LiYTe2 [P-3m1] by AM05 → enthalpy of formation -1.31 eV/atom
rhombohedral LaGaO3 [R-3c], +3.6% biaxial strain in the (0001) plane, other dimensions held by HSE06+BSE → n(589 nm) with excitonic effects 2.224
ZrNbMo2Ge2 (zirconium niobium molybdenum germanide) [P4mm] by HSEsol → lowest zone-center optical phonon frequency (negative if imaginary) 112.8 cm^-1
CaSrMgMoO6 [F-43m] by DFT-r2SCAN (remark: without LO-TO splitting) → ω_max(Γ) 866 cm^-1
ZnYGaSe2STe [P1], on the lattice of ZnInGaSe2STe by DFT-HSE06 → calculated Eg 2.65 eV
In3B2P2As3 [R3m] by DFT-PBEsol → bulk modulus K 73 GPa
Nb7Au [P4/mmm] by DFT-r2SCAN (remark: without LO-TO splitting) → ω_max(Γ) 242 cm^-1
HfNb2VC4 (hafnium niobium vanadium carbide) [P4/mmm] by DFT-r2SCAN → calculated density 8.707 g/cm^3, mean nearest-neighbour (NN) spacing 2.227 angstrom, lattice constant a 4.453 angstrom, c-axis length 4.456 angstrom, mean bond length between the Nb site and its 6 nearest neighbours 2.227 angstrom